Calculated properties

With r2SCAN meta-GGA, we obtain for 2H-YCuO$_{2}$ in P6$_{3}$/mmc (+1% biaxial strain in the (0001) plane) an ε$_{s}$ of 10.6.
With DFT (PBEsol), we obtain for cubic perovskite CsMgCl$_{3}$ in Pm$\bar{3}$m an ε$_{s}$ of 8.6.
Calculations on monoclinic BeCdSe$_{2}$ in Cm (-1.5% biaxial strain in the (010) plane) with DFT (PBEsol) yield an ε$_{s}$ of 9.9.
Calculations on orthorhombic KCO$_{2}$H in Cmcm with r2SCAN meta-GGA yield an ε$_{s}$ of 5.2.
Calculations on CsBa2O6At in R-3 (on the lattice of RbBa2O6At) with DFT (PBEsol) yield an ε$_{s}$ of 13.0.
With r²SCAN+D3(BJ), we obtain for wurtzite BeO an ε$_{s}$ of 6.8. In the lab, it shows a static permittivity of 6.8 (ceramic).
With r2SCAN meta-GGA, we obtain for K2HfF4BrCl in Cm (at 6 GPa) an ε$_{s}$ of 6.6.
With DFT (PBEsol), we obtain for tetragonal Li$_{4}$IClBr$_{2}$ in I$\bar{4}$ an ε$_{s}$ of 5.0.